DFT results

Q: What does DD-r2SCAN give for W on Ga's site in InGaZnO4 (P2/m) (with its cations ordered, in its lowest form at each charge) (remark: not checked against measurements)?
A: The transition level above valence band (+2/+1) is 3.37 eV, the pressure coefficient of the transition level's height above the valence band (+2/+1) is -15 meV/GPa and the pressure coefficient of the transition level's depth below the conduction band (+2/+1) is 38 meV/GPa.